Computed values

Formula & Symmetry & Functional & E$_f$ [eV atom⁻¹] \\
\hline
Ga$_2$AlAsTe$_3$ & No. 8 & r2SCAN & -0.44 \\